Computed values

We ran DFT (r2SCAN) on Al2LiY (#123) and found that its formation energy is -0.27 eV/atom.